| compound | symmetry | case | theory | computed smallest direct gap [eV] |
|---|---|---|---|---|
| Ba₅V₄O₁₅ | P-3m1, no. 164 | fixed Ba₅Nb₄O₁₅ cell | r²SCAN+D3(BJ) | 1.617 |